Simulation summary

| Formula | Space group | Theory | Result |
|---|---|---|---|
| HfNbC2 (hafnium niobium carbide) | P-6m2, hexagonal | PET-OMat-S (machine-learned potential) | elastic modulus C11 405.4 GPa; elastic modulus C12 162.0 GPa; elastic modulus C13 104.4 GPa; elastic modulus C33 557.0 GPa; elastic modulus C44 -13.72 GPa |
| TaSe2 (tantalum selenide) | Pa-3, cubic | DFT-LDA | enthalpy of formation -0.37 eV atom⁻¹ |
| VMoNbO6 (vanadium molybdenum niobium oxide) | Cm, monoclinic | GGA-PBE | ρ 5.134 g cm⁻³; average nearest-neighbor distance 1.962 angstrom; lattice constant a 14.42 angstrom; b lattice parameter 3.110 angstrom; c lattice constant 4.846 angstrom; lattice angle β of the conventional cell 91.67 ° |
| Pd2Pt2GeSi3 | Pm, monoclinic | WC | electronic density of states near the Fermi level (within about 0.2 eV) 0.278 states/eV per atom |